First-principles data

[r2SCAN+U+rVV10] Tl₃MnCl₆ [P1̄, #2]: nearest neighbours (Mn–Cl) = 2.42 Å, nearest neighbours (Tl–Cl) = 2.58 Å
[r2SCAN meta-GGA] MoPt2Cu [P4/mmm]: nearest neighbours (Pt–Cu) = 2.67 Å, nearest neighbours (Mo–Pt) = 2.74 Å
[r2SCAN meta-GGA] Cr₆AlGe [Pm3̄, #200]: nearest neighbours (Cr–Cr) = 2.36 Å, nearest neighbours (Cr–Al) = 2.64 Å, nearest neighbours (Cr–Ge) = 2.64 Å
[r2SCAN meta-GGA] Ta2CrRu5B2 [P4/mbm]: nearest neighbours (Ru–B) = 2.16 Å, nearest neighbours (Cr–Ru) = 2.57 Å, nearest neighbours (Ta–B) = 2.60 Å
[r2SCAN meta-GGA] K2SiH5F [I4mm]: nearest neighbours (Si–H) = 1.58 Å, nearest neighbours (Si–F) = 1.78 Å, nearest neighbours (K–F) = 2.76 Å
[r2SCAN meta-GGA] BaLaInO4 [Pca21]: nearest neighbours (In–O) = 2.13 Å, nearest neighbours (La–O) = 2.35 Å, nearest neighbours (Ba–O) = 2.53 Å
[r2SCAN+U] KTi₄Cl₁₁ [P1, #1]: nearest neighbours (Ti–Cl) = 2.39 Å, nearest neighbours (K–Cl) = 3.36 Å
[r2SCAN meta-GGA] CeAg₂TeO₆ [R3̄, #148]: nearest neighbours (Te–O) = 1.93 Å, nearest neighbours (Ce–O) = 2.26 Å, nearest neighbours (Ag–O) = 2.33 Å
[r2SCAN+rVV10] ordered Mg₀.₅Hg₀.₅Br [R3̄m, #166]: nearest neighbours (Mg–Br) = 2.65 Å, nearest neighbours (Hg–Br) = 3.68 Å
[r2SCAN meta-GGA] Mg3PdGa12 [P4/mmm]: nearest neighbours (Ga–Ga) = 2.78 Å, nearest neighbours (Pd–Ga) = 2.78 Å, nearest neighbours (Mg–Ga) = 2.91 Å
[r2SCAN+rVV10] Ag₅Te₂Se [C2/c, #15]: nearest neighbours (Ag–Se) = 2.55 Å, nearest neighbours (Ag–Te) = 2.73 Å
[r2SCAN+rVV10] Rb₂ReOCl₅ [I4mm, #107]: nearest neighbours (Re–O) = 1.68 Å, nearest neighbours (Re–Cl) = 2.39 Å, nearest neighbours (Rb–Cl) = 3.41 Å
[r2SCAN meta-GGA] Nb₂AuAl [I4/mmm, #139]: nearest neighbours (Au–Al) = 2.75 Å, nearest neighbours (Nb–Nb) = 2.75 Å
[r2SCAN+rVV10] Ti₂VTe₆ [C2/m, #12]: nearest neighbours (Ti–Te) = 2.73 Å, nearest neighbours (V–Te) = 2.74 Å
[r2SCAN meta-GGA] WSb₂O₆ [Aea2, #41]: nearest neighbours (W–O) = 1.79 Å, nearest neighbours (Sb–O) = 1.98 Å
[r2SCAN meta-GGA] MgFeB₄ [Pbam, #55]: nearest neighbours (B–B) = 1.70 Å, nearest neighbours (Fe–B) = 2.13 Å, nearest neighbours (Mg–B) = 2.45 Å